First-principles data

Calculations on Sr₂PbZrO₆ in P4/mmm with MACE-MPA-0 (machine-learned potential) yield a formation energy of -2.6 eV/atom.